First-principles data

| crystal | symmetry | functional | result |
|---|---|---|---|
| Mg3GaAs3 | Pnma | r²SCAN | electron effective mass 0.30 m₀ |
| ThNiSi | I41md | r²SCAN | mean Bader atomic volume of thorium 22.2 Å^3; mean Bader atomic volume of nickel 16.7 Å^3; mean Bader atomic volume of silicon 19.3 Å^3 |